DFT results

formula & symmetry & case & theory & remark & substitutional energy [eV] \\
\hline
RhIn₂ & #123 & Co_Rh defect, 1 of 8 replaced & DFT-HSE06 & doubtful: it includes the strain energy of another functional's geometry & 2.10 \\